Simulation summary

DD-PBE0 predicts that Ba3Ca2Nb4O15 (P3m1, No. 156) (on the lattice of Ba3Sr2Nb4O15) has a computed minimum direct band gap of 4.420 eV.
GW (G0W0 from HSE06) gives Ag2O3 (Fdd2) (+2% biaxial strain in the (100) plane) a computed minimum direct band gap of 1.912 eV.
HSE06 gives Li2CaGeSe4 (I-42m, No. 121) a computed minimum direct band gap of 2.155 eV and a hole eff. mass (directional harmonic avg.) of 0.549 m₀.
CAM-B3LYP gives Cu2ZnTiS2Se2 (Fmm2) a computed minimum direct band gap of 4.372 eV.
HSE06+D3(BJ) gives HfSSe (C2/m, No. 12) (at 6 GPa) a computed minimum direct band gap of 0.923 eV.
SOGGA gives SnSSe (P2, No. 3) a computed minimum direct band gap of 0.377 eV.
LDA gives BeMg2SSe2 (Imm2, No. 44) a computed minimum direct band gap of 2.534 eV.
HSE06 gives NaNbI5Cl (P1) a computed minimum direct band gap of 1.234 eV.
HSE06 predicts that BeAg2SnSe4 (I-42m, No. 121) (+2% biaxial strain in the (001) plane) has a computed minimum direct band gap of 0.665 eV.
RS-DDH gives Cs2GaH4F (P4/mmm) a computed minimum direct band gap of 3.610 eV and a median energy of optical excitations of 10.81 eV.
HSE12 gives MgHg2ZnTe4 (P-4m2, No. 115) (on the lattice of CdHg2ZnTe4) a computed minimum direct band gap of 1.390 eV.
PBE0 predicts that CuSiPS (R3m, No. 160) has a computed minimum direct band gap of 2.520 eV and a median energy of optical excitations of 6.279 eV.